Simulation summary

## 4H-silicon carbide, N–C complex (N_{i}–C_{i}), 4H polytype, charge -1, C1 symmetry, atom: the defect's C, with 2 C and 2 Si as neighbours
r2SCAN results
Einstein wavenumber ν̃_E in the stiffest direction with the remaining atoms held fixed: 1125 1/cm
ν̃_E (intermediate-stiffness axis, all other atoms fixed): 800 1/cm
single-atom vibrational frequency in the softest direction with all other atoms frozen: 563 1/cm

## monoclinic hafnium oxide, Sr–C complex (Sr_{Hf}–C_{O}), charge +4, at a 3-fold site of O, C1 symmetry, atom: the defect's C, with 3 O and 1 Hf as neighbours
r2SCAN results
Einstein wavenumber ν̃_E in the stiffest direction with the remaining atoms held fixed: 1304 1/cm
ν̃_E (intermediate-stiffness axis, all other atoms fixed): 1225 1/cm
single-atom vibrational frequency in the softest direction with all other atoms frozen: 754 1/cm

## quartz (silica) (space group P3_221), N–Hf complex (N_{O}–Hf_{Si}), charge +2, C1 symmetry, atom: the defect's N, with 1 O, 1 Si and 1 Hf as neighbours
r2SCAN results
Einstein wavenumber ν̃_E in the stiffest direction with the remaining atoms held fixed: 1044 1/cm
ν̃_E (intermediate-stiffness axis, all other atoms fixed): 637 1/cm
single-atom vibrational frequency in the softest direction with all other atoms frozen: 356 1/cm

## diamond cubic Si (space group Fd-3m), N on Si's site next to Pt on Si's site, charge +1, C3v symmetry, atom: the defect's N, with 3 Si and 1 Pt as neighbours
r2SCAN results
Einstein wavenumber ν̃_E in the stiffest direction with the remaining atoms held fixed: 520 1/cm
ν̃_E (intermediate-stiffness axis, all other atoms fixed): 518 1/cm
single-atom vibrational frequency in the softest direction with all other atoms frozen: 354 1/cm

## beta-silicon nitride (space group P6_3/m), vacancy–Si complex (Vac_{N}–Si_{N}), charge +1, C1 symmetry, atom: the defect's Si, with 1 N and 3 Si as neighbours
RPBE at r²SCAN's lattice results
Einstein wavenumber ν̃_E in the stiffest direction with the remaining atoms held fixed: 523 1/cm